SiO2 (amorphous, OH surface density 4.1/nm²), etch step (*O)SiF3 + H(g) → *OH + SiF3(g) (H• breaking the last Si-O back bond, from the O side; once the site has reacted with 2 HF), at a site with one Si that starts bonded to F at 1.56, F at 1.57, F at 1.57 and O at 1.60 Å, whose 1.60 Å bond breaks, 1.45 nm² cell by r²SCAN+rVV10 (remark: not checked against measurements; one patch of a glass that a learned potential made; one site of one small amorphous model; the surface is metastable, as it has a lower form) => reactant adsorption energy (negative if bound) -0.09 eV, E_rxn (non-interacting products minus non-interacting reactants) 0.82 eV